Calculated properties

cesium niobium fluoride Cs2NbF4 (space group #139), on the lattice of Cs2VF4
functional: hybrid DFT (HSE06)
remark: doubtful: the run may have ended in a false, metastable or unconverged electronic or spin state
highest zone-center phonon frequency of the computed cell: 1287 cm^-1

BaSrTiTe2Se2 (space group #4)
functional: DFT (PBEsol)
highest zone-center phonon frequency of the computed cell: 362.9 cm^-1

titanium vanadium oxide TiV3O6 (space group #146)
functional: DFT (r2SCAN)
highest zone-center phonon frequency of the computed cell: 577.0 cm^-1
max. atomic spin moment m_s: 1.887 μ_B
V2O3–Ti2O3 mixing energy (R-3c endmembers as reference): -35.00 meV per atom

potassium cadmium chloride K2CdCl4 (space group #12)
functional: DFT (r2SCAN)
highest zone-center phonon frequency of the computed cell: 238.6 cm^-1

hafnium ruthenium iron silicide HfRuFeSi (space group #44)
functional: DFT (PBEsol)
highest zone-center phonon frequency of the computed cell: 318.3 cm^-1

Ag3Au intermetallic (space group #194)
functional: PET-OMAD-S (machine-learned potential)
highest zone-center phonon frequency of the computed cell: 169.9 cm^-1
mixing energy relative to Au and Ag in the P63/mmc structure: -38.35 meV per atom

Ga4AlP3NSb (space group #8)
functional: DFT (r2SCAN)
highest zone-center phonon frequency of the computed cell: 668.7 cm^-1

ordered In0.5Ga0.25Al0.25P (space group #82)
functional: DFT (r2SCAN)
highest zone-center phonon frequency of the computed cell: 430.6 cm^-1
In3AlP4–Ga3AlP4 mixing energy (I-42m endmembers as reference): 3.827 meV per atom

lanthanum iron manganese silicide LaFeMnSi2 (space group #22)
functional: PET-OMat-S (machine-learned potential)
highest zone-center phonon frequency of the computed cell: 388.6 cm^-1

AgPbBr2Cl (space group #6)
functional: PET-MAD-S 1.6 (machine-learned potential)
highest zone-center phonon frequency of the computed cell: 174.6 cm^-1
AgPbBr3–AgPbCl3 mixing energy (Pm endmembers as reference): 4.792 meV per atom

Zr2VMn intermetallic (space group #166)
functional: hybrid DFT (HSE06)
remark: doubtful: the cells may be in different spin or electronic states, so their differences needn't come from the stated change
highest zone-center phonon frequency of the computed cell: 214.5 cm^-1

K2ZrClI3Br2 (space group #8)
functional: PBE0
remark: doubtful: this method may have relaxed the cell to another structure than the given one
highest zone-center phonon frequency of the computed cell: 293.5 cm^-1